First-principles data

HSE run on NiLaO3 (Imma) finished: electronic DOS in a window of about ±0.4 eV centered on the Fermi energy = 0.083 states/eV per atom, degree of spin polarisation around E_F = 100 %, largest local spin magnetic moment μ_spin = 1.210 μ_B
GGA-PBEsol run on Fe4LuB (P6/mmm), oxygen-for-boron substitution, 1 in 6 finished: electronic DOS in a window of about ±0.4 eV centered on the Fermi energy = 0.864 states/eV per atom, degree of spin polarisation around E_F = -21.23 %, cell spin magnetic moment = 42.16 μ_B, largest local spin magnetic moment μ_spin = 2.358 μ_B
r2SCAN+rVV10 run on HfNbSeTe3 (Pm), neutral Nb vacancy, 24-atom cell finished: electronic DOS in a window of about ±0.4 eV centered on the Fermi energy = 0.441 states/eV per atom
GAM run on ZrYGe (I4/mmm), aluminum-for-germanium substitution, 1 in 10 finished: electronic DOS in a window of about ±0.4 eV centered on the Fermi energy = 1.058 states/eV per atom